Calculated properties

Formula  Space group  Theory  Volume [Å3/atom]
TaNb3As4Se4  C2, No. 5  r²SCAN  19.0
RbK2MoSe4  I-42m, No. 121  r²SCAN  33.0
BeAg2Cl4  I-42m, No. 121  GFN1-xTB (tight binding)  26.8
BeAg2SiTe4  I-4  LDA  26.2
Hf6CuTe2  P-62m  GGA-PBEsol  20.1
Cu4Pd2AuSn  Amm2, No. 38  GGA-PBEsol  14.0
Au2AgIn2Sn  P-4m2, No. 115  r²SCAN  23.2
V3MoGe8  Immm, No. 71  GGA-PBEsol  14.5